DFT results

## RbNa2CrH6 in Pnnm
r²SCAN results
mean electron effective mass: 0.72 m_e